orthorhombic Ti₃Ga₂Sn (Cmmm); r2SCAN meta-GGA; N_3d(EF) of Ti in states/(eV·Ti atom) 0.81; N_4s(EF) of Ga in states/(eV·Ga atom) 0.030; N_4p(EF) of Ga in states/(eV·Ga atom) 0.11; N_5s(EF) of Sn in states/(eV·Sn atom) 0.023; N_5p(EF) of Sn in states/(eV·Sn atom) 0.096